First-principles data

Formula & Symmetry & System & Method & Remark & Result \\
\hline
trigonal ordered HgS$_{0.5}$Se$_{0.5}$ & P3m1 & +1.2% isotropic strain within the (0001) plane & DFT (PBEsol) & - & strain energy per atom 1.845 meV/atom; mean in-plane stress σ$_{∥}$ (positive = tensile) 1.030 GPa \\
trigonal C1 Ge1 Pb1 Si1 & P3m1 & -2.4% isotropic strain within the (0001) plane & DFT (PBEsol) & - & strain energy per atom 15.40 meV/atom; mean in-plane stress σ$_{∥}$ (positive = tensile) -5.344 GPa \\
CsSnI2Br & P4/mmm & +2.4% biaxial strain in the (001) plane, other dimensions held & revPBE & doubtful & strain energy per atom 6.491 meV/atom \\
rhombohedral sodium lithium niobium oxide NaLiNb$_{2}$O$_{6}$ & R3 & uniaxial strain ε = +1% along [0001] & PET-OMAD-S+D3(BJ) (machine-learned potential) & - & strain energy per atom 0.628 meV/atom; uniaxial stress (tension positive) 1.776 GPa \\
MgZnO2 & I-42d & +1% biaxial strain in the (100) plane, other dimensions held & DFT (PBEsol) & - & strain energy per atom 1.792 meV/atom; mean in-plane stress σ$_{∥}$ (positive = tensile) 2.687 GPa \\
lonsdaleite (C) & P63/mmc & -4.5% biaxial strain in the (10-10) plane, other dimensions held & RPBE & - & strain energy per atom 105.1 meV/atom; mean in-plane stress σ$_{∥}$ (positive = tensile) -67.71 GPa \\
2H-SiC & P63mc & -1% biaxial strain in the (0001) plane & PET-OMat-S+D3(BJ) (machine-learned potential) & - & strain energy per atom 4.061 meV/atom; mean in-plane stress σ$_{∥}$ (positive = tensile) -6.431 GPa \\
InGa6AlN8 & P-42m & -1.2% biaxial strain in the (001) plane & MACE-MPA-0+D3(BJ) (machine-learned potential) & - & strain energy per atom 2.251 meV/atom; mean in-plane stress σ$_{∥}$ (positive = tensile) -2.578 GPa \\
tetragonal ordered Cd$_{0.2}$Zn$_{0.8}$Se & I$\bar{4}$m2 & uniaxial strain ε = +0.8% along [110] & PET-OMat-S (machine-learned potential) & - & strain energy per atom 0.234 meV/atom; uniaxial stress (tension positive) 0.363 GPa \\
B1 YN & - & uniaxial strain ε = +0.8% along [110] & DFT (PBEsol) & - & strain energy per atom 0.792 meV/atom; uniaxial stress (tension positive) 2.426 GPa \\
orthorhombic Hf1 O4 Si1 & Cmmm & uniaxial strain ε = +1.5% along [001] & DFT (PBEsol) & - & strain energy per atom 2.421 meV/atom; uniaxial stress (tension positive) 5.197 GPa \\
orthorhombic ordered Zr$_{0.25}$Ti$_{0.75}$O$_{2}$ & Cmmm & -2.4% isotropic strain within the (010) plane & PET-OMat-S (machine-learned potential) & - & strain energy per atom 24.68 meV/atom; mean in-plane stress σ$_{∥}$ (positive = tensile) -15.42 GPa \\
orthorhombic lead titanium tin oxide Pb$_{2}$TiSnO$_{6}$ & Pmm2 & uniaxial strain ε = -0.5% along [100] & DFT (r2SCAN) & - & strain energy per atom 0.199 meV/atom; uniaxial stress (tension positive) -0.973 GPa \\
Ti4Al2CN & P-3m1 & +1.5% biaxial strain in the (0001) plane & PET-OMat-S (machine-learned potential) & - & strain energy per atom 5.733 meV/atom; mean in-plane stress σ$_{∥}$ (positive = tensile) 4.389 GPa \\
cubic yttrium thallium zinc phosphide Y$_{3}$TlZnP$_{4}$ & P$\bar{4}$3m & +1.6% isotropic strain within the (001) plane & PET-OMAD-S (machine-learned potential) & - & strain energy per atom 2.933 meV/atom; mean in-plane stress σ$_{∥}$ (positive = tensile) 1.004 GPa \\
monoclinic scandium indium aluminum nitride Sc$_{2}$In$_{2}$AlN$_{5}$ & C2/m & uniaxial strain ε = +1.5% along [010] & CHGNet 0.3.0 (machine-learned potential) & - & strain energy per atom 1.339 meV/atom; uniaxial stress (tension positive) 2.214 GPa \\